MoC [Cmcm, orthorhombic], under 12 GPa pressure by DFT-LDA → V/N 10.0 A^3/atom